When Al2 Ca2 Mg1 [Immm, #71] is calculated with r²SCAN, the field gradient Vzz (Ca) is -1.10 ×10²¹ V/m², the field gradient's asymmetry (Ca) is 0.37, the quadrupole coupling size (Ca) is 1.08 MHz, the highest NQR line (Ca) is 0.228 MHz, the field gradient Vzz (Mg) is 1.85 ×10²¹ V/m² and the field gradient's asymmetry (Mg) is 0.15.
We ran r2SCAN+rVV10 on As2 Ca1 Sn2 [R-3m, #166] and found that its bulk modulus is 50 GPa.